DFT results

| Crystal | System | Method | Remark | ¹⁷O quadrupole coupling C_Q (eQV_zz/h) [MHz] | Electric field gradient asymmetry parameter |
|---|---|---|---|---|---|
| InGaZnO4 (amorphous, quench rate = 3 K/ps) | O atom (bonded to 2 In and 1 Ga; 3.97 Å from the defect) at interstitial H (charge +1; as a hydroxyl; nearest metals Zn at 2.4 Å, In at 2.7 Å, Zn at 2.9 Å, Ga at 3.0 Å and Zn at 3.0 Å) | r2SCAN | such values missed their lab check; a learned potential made the glass; includes a lasting rearrangement of the glass | 5.30 | 0.45 |